Calculated properties

[DD-PBE0 on HSE06 geometries] hexagonal La2O3, yttrium atom occupying a lanthanum lattice site, charge +1, spin 1/2, about C1 symmetry, nucleus: La with 7 O at 2.33 to 2.80 Å, 2.8 Å from the atom with the most spin: Voronoi spin population of the atom = -0.005 electrons
[RPBE] interstitial B at the coincidence interface of Si-terminated CoSi2(111) with Ta-terminated WC-type TaN(0001), one solute atom per 0.86 nm², matched at 7:12 surface cells, rotated by 10.9°, TaN strained by -2.2% and -2.2% (remark: not checked against measurements; an idealized interface, with no sites tried inside the TaN; it's nearly two separate defects in one place): segregation energy from its most stable form, which pushes one Co off its site into an interstice, in bulk CoSi2 (negative if bound) (most stable site) = -1.09 eV
[HSE06 on r2SCAN geometries] a-InGaZnO (In:Ga:Zn = 1:1:4), Zn atom (bonded to 5 O; 3.92 Å from the defect) at an O vacancy holding one H (charge +1; as H on metal; the missing O was bonded to 1 Ga and 2 Zn; nearest metals Ga at 1.8 Å, Zn at 2.1 Å, Zn at 2.8 Å, Zn at 3.2 Å and Zn at 3.3 Å) (remark: such values missed their lab check; a learned potential made the glass): ⁶⁷Zn C_Q = -29.3 MHz
[HSE06-D3(BJ)//r2SCAN+rVV10] α-Al2O3(0001) slab with a fluorinated surface holding 15.3 F per nm², ligand transfer F* + AlCl2(CH3) → Cl* + AlFCl(CH3), which hands Cl to a top Al atom (originally bonded to 3 O and 3 F), 1.37 nm² cell (remark: r2SCAN+rVV10 missed its lab check on barriers; a surface atom is also pulled from its site): activation energy from the adsorbed state = 1.55 eV, transition-state energy vs. reactants at infinite separation = 1.04 eV, reverse barrier from the adsorbed products = 0.32 eV
[PBEsol ΔSCF on r2SCAN+rVV10 geometries] hydroxylated α-cristobalite SiO2(101) (single silanols, 4.9 OH/nm²), C atom (in C13H17O4Zr; bonded to 3 H and O) of the adsorbed product of the step O-Zr(MeCp)2(OMe)* + O3 → O-Zr(MeCp)(OMe)(MeCpO3)* (earlier: Zr(MeCp)2Me(OMe) binds at O-H and loses Me as CH4), coverage 0.61 per nm² (remark: its lab check passed, but had no case like this; the product may have lower forms): C 1s binding energy (referenced to the vacuum level of the adsorbate-free surface, calibrated to one measured line) = 292.29 eV
[r2SCAN molecular dynamics] bare Si(100), with buckled dimers (p(2×2)), one impact of a neutral 5 eV F atom, incident along the normal, aimed at a point 0.1 Å from the highest Si atom, on a line that passes 0.10 Å from Si at the top and 1.82 Å from Si 1.4 Å below the top, slab at 0 K, depths below the host's highest atom, negative above it (remark: the total energy wasn't well conserved; one trajectory, not a mean): potential energy change at 1.2 fs = -0.95 eV, potential energy change at 9.1 fs = -1.68 eV, potential energy change at 16.4 fs = -3.69 eV, potential energy change at 22.9 fs = -3.35 eV, potential energy change at 26.1 fs = 1.47 eV, potential energy change at 51.6 fs = -0.36 eV
[RPBE//r2SCAN+rVV10] 22.4 O/nm² adsorbed on the initially bare 4H-SiC (11-20) surface, removal of one surface atom as Si(g), 1.07 nm² cell (remark: not checked against measurements; a lower structure may exist; a rebuilt layer, which a real surface needn't reach; an upper bound): energy required for removal at the least strongly held site found, any ligands being taken from the surface = 9.51 eV
[r2SCAN-D4//ωB97X-D3(BJ)] the gas-phase ligand exchange Ta(CH3O)5 + Si2H6 → TaH(CH3O)4 + CH3OSiH2SiH3 (remark: not checked against measurements; the saddle lies below the separated products): enthalpy of activation at 298 K (singlet pathway, from separated reactants) = 24.2 kJ/mol
[DD-PBE0] hydrogen interstitial in low-density a-InGaZnO4 with a density of 5.53 g cm⁻³ (remark: a learned potential made the glass; not checked against measurements; in r2SCAN it would probably ionise first at some sites): site-to-site variation (standard deviation) of the lowest single-step migration energy, H moving among metals at charge -1 = 0.35 eV
[r²SCAN] amorphous ternary oxide containing gallium and zinc in a mole ratio of 2 to 1, O atom (bonded to 3 Ga and 1 Zn; to 3 Ga without the defect; 2.14 Å from the defect) at an O vacancy (charge +2; the missing O was bonded to 2 Ga and 1 Zn; nearest metals Ga at 1.9 Å, Ga at 2.2 Å, Zn at 2.5 Å, Ga at 3.4 Å and Ga at 3.5 Å) (remark: such values missed their lab check; a learned potential made the glass): ¹⁷O quadrupolar coupling constant C_Q = 2.40 MHz, η_Q = 0.68
[r2SCAN-D4/SMD//B3LYP-D4 with no outer waters] aqueous conversion of [Ce(C10H13N2O8)(H2O)2] (distorted dodecahedral, doublet, ligand bound by 2 amine N and 4 carboxyl O, protonated at carboxyl O) to [Ce(C10H13N2O8)(H2O)] (pentagonal bipyramidal, doublet, ligand bound by 2 amine N and 4 carboxyl O, protonated at carboxyl O), balanced by liquid water; ligand, in any protonation state: ethylenediaminetetraacetate (remark: not checked against measurements; Ce's f orbital was held fixed, which can move it by several kJ/mol): standard ΔG at 25 °C = 4.1 kJ/mol
[r²SCAN] a-InGaZnO (In:Ga:Zn = 2:1:3), O atom (bonded to 2 In and 2 Zn; 3.39 Å from the defect) at an O vacancy holding one H (charge -1; as H on metal; the missing O was bonded to 2 In, 1 Ga and 1 Zn; nearest metals In at 2.0 Å, In at 2.2 Å, Zn at 2.5 Å, Ga at 3.0 Å and Zn at 3.1 Å) (remark: not checked against measurements; a learned potential made the glass; metals trap two of the electrons, and in HSE06 such forms are almost never as stable as charge +1; without the cell's charged background, about 0.2 eV higher per unit of positive charge; with the core hole its sign may differ): initial-state O 1s core-level shift (CLS) from the mean O binding energy in the defect-free film = -0.47 eV, initial-state O 1s core-level shift (CLS) from the same atom's binding energy in the pristine structure = -0.06 eV